Simulation summary

Task: estimate the r2SCAN meta-GGA result for Rb5InC2O6F2 (space group #6).
Answer: ⟨dNN⟩ (In site, 8-fold coordination) 2.892 Å

Task: estimate the DFT-LDA result for V6CuNi (space group #200).
Answer: formation energy per atom -0.07 eV atom⁻¹

Task: estimate the DFT (PBEsol) result for Li5AgCu4 (space group Cmmm).
Answer: lowest zone-centre optic mode frequency (negative when imaginary) 59.79 1/cm

Q: What does HSE06+D3(BJ) give for beryllium telluride (space group #166)?
A: The calculated band gap is 2.54 eV.
When BeTe (zinc blende, F-43m) is measured, the band gap is 2.8 eV (300 K, indirect, optical reflection).